First-principles data

Formula & System & Theory & Remark & Result \\
\hline
clean Co(0001) & surface Co atom (bonded to 9 Co, and to Cl of the adsorbate; 0.1 Å above the adsorbate-free surface's top heavy atom; one of 6 alike) beside reacted AlCl3 (split into AlCl (on Co) and 2 × Cl (on Co)), coverage 1.19 per nm² & r2SCAN on r2SCAN+rVV10 geometries & other products may be lower & Bader charge of Co (ground state) 0.13 e; Bader charge of Co (with the core hole, counting its charge) 0.01 e; local spin moment of Co (ground state) 1.86 μB; local spin moment of Co (with the core hole) 0.53 μB \\
(111)-oriented CoSi$_{2}$ with a bare surface ending in the atomic planes Si, Co, Si & surface Co atom (bonded to 7 Si, and to Si of the adsorbate; 0.4 Å below the adsorbate-free surface's top heavy atom) beside reacted SiMe2Cl2 (split into C2H6ClSi (on Co) and Cl (on Co and Si)), coverage 0.91 per nm² & r2SCAN on r2SCAN+rVV10 geometries & other products may be lower & Bader charge of Co (ground state) -1.10 e; Bader charge of Co (with the core hole, counting its charge) -0.80 e \\